Simulation summary

Crystal & Case & Theory & Shortest distance from the molecule's H to the surface's Cu [Å] & Height of the precursor's Ru above the undisturbed layer's top heavy atom [Å] & Net Bader charge of the adsorbed molecule [e] \\
\hline
Cu (111), bare & bis(ethylcyclopentadienyl)ruthenium adsorbed on a full inhibitor layer of isopropanol (bound by iPrOH → C3H7O* + ½ H2; 3.4 per nm²), less one molecule per cell,, surface cell area 1.48 nm² & r²SCAN+rVV10 & 2.51 & 1.2 & -0.04 \\